Computed values

Q: What does GGA-PBEsol give for Sr substituting for La (next to 3 Au and 4 Pt) in La₂PtAu (Amm2) (12.5% Sr)?
A: The a-axis lattice constant is 4.674 Å, the cell length b is 3.984 Å, the unit-cell parameter c is 10.98 Å, the ⟨d⟩ from the doped site to its 7 NNs is 3.202 Å and the relative change in volume per atom is 0.634 %.

Q: What does GGA-PBE give for Se substituting for Sb (3-fold site) in InB₃P₂Sb₂ (Pm) (12.5% Se)?
A: The a-axis lattice constant is 5.496 Å, the cell length b is 3.322 Å, the unit-cell parameter c is 8.329 Å, the ⟨d⟩ from the doped site to its 2 NNs is 2.018 Å and the relative change in volume per atom is -0.367 %.

Q: What does PBE+D3(BJ) give for Pt₃TeS₃Se₂ (Cm)?
A: The a-axis lattice constant is 11.63 Å, the cell length b is 3.730 Å and the unit-cell parameter c is 8.005 Å.

Q: What does GGA-PBEsol give for a nanosheet of germanium selenide?
A: The a-axis lattice constant is 3.941 Å, the cell length b is 4.081 Å and the vertical distance between the top and bottom atoms is 2.629 Å.

Q: What does GGA-PBE give for MgAl3B8 (P6/mmm)?
A: The a-axis lattice constant is 3.026 Å and the unit-cell parameter c is 13.30 Å.

Q: What does GGA-PBE give for Bi substituting for Ti in TiSi2O6 (C222) (1 in 4)?
A: The a-axis lattice constant is 5.189 Å, the cell length b is 9.610 Å, the unit-cell parameter c is 5.899 Å, the ⟨d⟩ from the doped site to its 4 NNs is 2.127 Å and the relative change in volume per atom is 2.205 %.

Task: estimate the GGA-PBE result for zirconium monosulfide (P4/nmm).
Answer: a-axis lattice constant 3.607 Å, unit-cell parameter c 5.542 Å, crystallographic density D_x 5.678 g/cc, average nearest-neighbor distance 2.622 Å and shortest interatomic contact 2.622 Å
Measurements on ZrS (P4/nmm) find a = 3.55, c = 6.31 Å (tetragonal).

Task: estimate the GGA-PBE result for RuCu2Al6 (P-3m1).
Answer: a-axis lattice constant 4.076 Å, unit-cell parameter c 10.36 Å, crystallographic density D_x 4.348 g/cc, average nearest-neighbor distance 2.508 Å and shortest interatomic contact 2.482 Å